Calculated properties

According to DFT-LDA, a cubic potassium borohydride(110) slab [F-43m] (slab thickness = 11.9 Å) has an E_vac − E_VBM of 6.48 eV.